Formula; Symmetry; System; Functional; Remark; Result
InAsSTe₂; Imm2; -; HSE06 hybrid DFT; doubtful: it includes the strain energy of another functional's geometry; formation energy 0.01 eV/atom
tin monocarbide (SnC); P6₃/mmc; -; PET-MAD-S 1.6 (machine-learned potential); doubtful: it includes the strain energy of another functional's geometry; formation energy 1.23 eV/atom
ZrAu₂; Cmmm; -; GGA-PBEsol; -; atomic volume 18.0 Å3/atom
cubic double perovskite Sr₂CrNbO₆; -; spin polarization neglected; r2SCAN meta-GGA; -; total energy with respect to the ferromagnetically initialized calculation 2053 meV per Cr atom